Computed values

Compound  Space group  Theory  Magnetic ions' share of the states at the poorer edge of the gap by DMFT, taken as 0 if there is no gap or a wide band sets it [%]
Ti3MoN4  Pm-3m  r2SCAN+DMFT at 600 K with a fixed double counting  0.00